DFT results

| compound | space group | method | result | measured |
|---|---|---|---|---|
| KCu8Se2 | #65 | GGA-PBEsol | volumetric mass density 6.96 g/cm³; DOS at EF 0.29 per eV per atom | - |
| oxygen difluoride | #62 | rev-vdW-DF2 | volumetric mass density 1.97 g/cm³; ΔE vs. competing phases 115 meV/atom | - |
| LiMgZn3P3 | #8 | r²SCAN | volumetric mass density 3.78 g/cm³; E_coh per atom 2.75 eV per atom | - |
| La2MgHfO6 | P21/c | r²SCAN | volumetric mass density 7.28 g/cm³; ΔE vs. competing phases -3 meV/atom; E_coh per atom 6.93 eV per atom | - |
| Gd3TiBi5 | P63/mcm | r²SCAN+rVV10 | volumetric mass density 10.57 g/cm³; ΔE vs. competing phases 37 meV/atom; E_coh per atom 4.16 eV per atom; DOS at EF 0.33 per eV per atom | - |
| AlB2-type HfB2 | P6/mmm | r²SCAN | volumetric mass density 11.21 g/cm³; E_coh per atom 7.32 eV per atom; DOS at EF 0.09 per eV per atom | density = 11.01 g/cm³, cohesive energy = 7.14 eV per atom (derived from the formation enthalpy) |
| thallium antimony ditelluride | #166 | r²SCAN+rVV10 | volumetric mass density 7.22 g/cm³; ΔE vs. competing phases -27 meV/atom; E_coh per atom 2.76 eV per atom | density = 7.26 g/cm³ |
| MgHgIn | #99 | GGA-PBEsol | volumetric mass density 8.45 g/cm³; DOS at EF 0.38 per eV per atom | - |
| Zr2CdTe | Fm-3m | r²SCAN+rVV10 | volumetric mass density 8.05 g/cm³; ΔE vs. competing phases 360 meV/atom; E_coh per atom 4.21 eV per atom; DOS at EF 0.92 per eV per atom | - |
| silicon(IV) sulfide | #33 | r²SCAN | volumetric mass density 2.30 g/cm³; ΔE vs. competing phases 49 meV/atom; E_coh per atom 4.24 eV per atom | SiS2 (Ibam): density = 2020 kg/m³ (298 K), cohesive energy = 4.21 eV per atom (heats of formation) |
| KTl2 | P63/mmc | r²SCAN | volumetric mass density 7.35 g/cm³; ΔE vs. competing phases 20 meV/atom; E_coh per atom 1.83 eV per atom; DOS at EF 0.49 per eV per atom | - |
| L21 Au2CuAl | - | r²SCAN | volumetric mass density 13.31 g/cm³; ΔE vs. competing phases -2 meV/atom; E_coh per atom 3.84 eV per atom; DOS at EF 0.25 per eV per atom | - |
| La2Os3Al | #166 | r²SCAN | volumetric mass density 12.50 g/cm³; ΔE vs. competing phases 85 meV/atom; E_coh per atom 6.16 eV per atom; DOS at EF 0.76 per eV per atom | - |
| Ba3(BO3)P | P63/mmc | r²SCAN | volumetric mass density 4.65 g/cm³; ΔE vs. competing phases -34 meV/atom; E_coh per atom 5.53 eV per atom | - |
| YBrCl4 | #4 | r²SCAN+rVV10 | volumetric mass density 3.36 g/cm³; ΔE vs. competing phases 8 meV/atom; E_coh per atom 3.68 eV per atom | - |
| BaCd2P2 | #164 | r²SCAN+rVV10 | volumetric mass density 5.56 g/cm³; ΔE vs. competing phases -85 meV/atom; E_coh per atom 3.15 eV per atom | - |
| AuBiPo2 | #166 | r²SCAN+rVV10 | volumetric mass density 11.33 g/cm³; ΔE vs. competing phases 93 meV/atom; E_coh per atom 2.82 eV per atom; DOS at EF 0.45 per eV per atom | - |
| Ni2AlSi3 | P-4m2 | r²SCAN | volumetric mass density 4.78 g/cm³; ΔE vs. competing phases -27 meV/atom; E_coh per atom 4.96 eV per atom; DOS at EF 0.17 per eV per atom | - |
| AlMoO4 | C2/m | r²SCAN+D4 | volumetric mass density 5.29 g/cm³; ΔE vs. competing phases -9 meV/atom | - |
| beta-TiCl3 | P63/mcm | rev-vdW-DF2 | volumetric mass density 2.71 g/cm³; ΔE vs. competing phases -62 meV/atom; DOS at EF 0.66 per eV per atom | TiCl3 (phase not stated): density = 2.66 g/cm³ (298 K) |
| tantalum oxide phosphate | #9 | r²SCAN | volumetric mass density 5.45 g/cm³; E_coh per atom 6.44 eV per atom | - |
| YReB4 | #55 | r²SCAN | volumetric mass density 8.51 g/cm³; ΔE vs. competing phases -17 meV/atom; E_coh per atom 6.71 eV per atom; DOS at EF 0.26 per eV per atom | - |
| Sn2SeCl2 | #164 | r²SCAN+rVV10 | volumetric mass density 4.54 g/cm³; ΔE vs. competing phases 93 meV/atom; E_coh per atom 3.28 eV per atom | - |
| Y2TcRuSi2 | #31 | r²SCAN | volumetric mass density 6.63 g/cm³; ΔE vs. competing phases 60 meV/atom; E_coh per atom 5.76 eV per atom; DOS at EF 0.98 per eV per atom | - |
| Ru3SnC | #221 | r²SCAN | volumetric mass density 10.72 g/cm³; ΔE vs. competing phases 104 meV/atom; E_coh per atom 5.90 eV per atom; DOS at EF 0.26 per eV per atom | - |
| TiCoP | #62 | r²SCAN | volumetric mass density 6.36 g/cm³; ΔE vs. competing phases -153 meV/atom; E_coh per atom 5.40 eV per atom; DOS at EF 0.17 per eV per atom | - |
| orthorhombic perovskite SrOsO3 | - | r²SCAN | volumetric mass density 8.78 g/cm³; ΔE vs. competing phases 68 meV/atom; E_coh per atom 5.62 eV per atom; DOS at EF 0.22 per eV per atom | - |
| BaIn2 | Imma | GGA-PBEsol | volumetric mass density 6.52 g/cm³; DOS at EF 0.21 per eV per atom | - |
| Ca2YN2 | #164 | optB86b-vdW | volumetric mass density 3.36 g/cm³; ΔE vs. competing phases 12 meV/atom; DOS at EF 0.17 per eV per atom | - |
| CsCuC4O4 | Cm | r²SCAN | volumetric mass density 2.93 g/cm³; E_coh per atom 5.40 eV per atom | - |
| KTi3TaO9 | #31 | r²SCAN | volumetric mass density 4.67 g/cm³; ΔE vs. competing phases 8 meV/atom; E_coh per atom 6.64 eV per atom | - |
| La2MgH4O2 | #139 | r²SCAN | volumetric mass density 4.33 g/cm³; E_coh per atom 4.30 eV per atom | - |